First-principles data

Na2O3Si [Cmc21, no. 36] ((010) in-plane biaxial strain of +2%, no out-of-plane cell relaxation) was studied in PBEsol, where its static dielectric constant equals 6. A two-dimensional crystal of BiFSrTe2 was studied in WC (remark: doubtful), where its hole effective mass (harmonic mean over directions) equals 0.118 m₀.